We ran LAK on r²SCAN geometries on an O atom (bonded to 1 In, 2 Ga and 1 Zn; 3.17 Å from the defect) at an O vacancy holding one H (charge -1; as H on metal; the missing O was bonded to 1 In, 1 Ga and 2 Zn; nearest metals Ga at 1.7 Å, Zn at 2.0 Å, Zn at 2.4 Å, In at 3.1 Å and Ga at 3.2 Å) in amorphous InGaZnO4 (remark: such values missed their lab check; a learned potential made the glass; it may ionize in a larger cell; metals trap two of the electrons, and in HSE06 such forms are almost never as stable as charge +1) and found that its quadrupole coupling C_Q of ¹⁷O is -2.23 MHz.